According to r²SCAN, C replacing Al at a mixed edge–screw threading dislocation with an a+c Burgers vector in aluminium nitride (P63mc) (1/3⟨11-23⟩ dislocation on (1-100), line parallel to [0001], energetically preferred core among those found, defect–defect distance along the line 10.0 Å) (remark: not checked against measurements) has a charge transition level ε(+1/-1) at the dislocation core, relative to the bulk VBM of 2.94 eV, a charge transition level ε(+1/0) in the bulk, relative to the VBM of 3.25 eV and a charge transition level ε(0/-1) in the bulk, relative to the VBM of 3.44 eV.